crystal; space group; case; method; remark; result
3C-SiC; F-43m; iron-on-silicon substitution, minimum-energy configuration at every charge state; hybrid DFT (HSE06); not checked against measurements; "change in defect formation energy at -1.5% volumetric strain under hydrostatic deformation, charge state 0 71 meV; change in defect formation energy at +1.5% volumetric strain under hydrostatic deformation, charge state 0 -71 meV; ΔE_f at -2% biaxial strain in the (001) plane, lowest-energy defect orientation, q = 0 10 meV; ΔE_f at +2% biaxial strain in the (001) plane, lowest-energy defect orientation, q = 0 -285 meV; formation energy at +1% strain under [110] uniaxial stress relative to the unstrained crystal, charge state 0, energetically most favourable orientation -69 meV"
GaN; -; phosphorus-on-nitrogen substitution, minimum-energy configuration at every charge state; hybrid DFT (HSE06); not checked against measurements; "change in defect formation energy at -1.5% volumetric strain under hydrostatic deformation, charge state +1, Fermi level at the VBM 273 meV; change in defect formation energy at +1.5% volumetric strain under hydrostatic deformation, charge state +1, Fermi level at the VBM -266 meV; ΔE_form (-2% biaxial strain, (001) plane, q = +1, E_F at VBM) 517 meV; ΔE_form (+2% biaxial strain, (001) plane, q = +1, E_F at VBM) -376 meV; formation enthalpy change of the defect in charge state +1 with uniaxial loading along [100] to -1% strain, preferred orientation, Fermi energy at the valence-band edge 75 meV; formation enthalpy change of the defect in charge state +1 with uniaxial loading along [100] to +1% strain, preferred orientation, Fermi energy at the valence-band edge -88 meV"